First-principles data

| Compound | Space group | Theory | Calculated band gap [eV] |
|---|---|---|---|
| AlGaPN | Pmm2 | DFT-PBEsol | 0.00 |